First-principles data

Crystal & Case & Functional & Remark & Result \\
\hline
α-quartz SiO$_2$(0001) with a geminal silanol density of 9.7 × 10^14 OH/cm² & etch step (*O)SiF3 + H2O(g) → *OH + SiF3(OH)(g) (H2O breaking the last Si-O back bond; once the site has reacted with 1 HF), lateral cell area of 1.44 nm² & ωB97M-V//r²SCAN+rVV10 & not checked against measurements & E$_{ads}$ before reaction (negative = bound) -0.39 eV; energy of reaction between the separated reactants and the separated products 0.21 eV; ΔE$_{rxn}$ (separated reactants → separated products, most favourable site found) 0.17 eV; reaction energy before product desorption, relative to the separated reactants -0.32 eV; desorption energy (E$_{des}$) of the gas-phase product 0.53 eV \\
H-covered Si(001)-2×1 with rebonded SB steps & reaction BH3(g) + H* → BH2* + H2(g) (exchange with a surface group; the two bonds swap partners) at a surface Si atom that is rebonded to a step, 4.73 nm² slab cell & rev-vdW-DF2//r²SCAN+rVV10 & not checked against measurements & E$_{ads}$ before reaction (negative = bound) -0.80 eV \\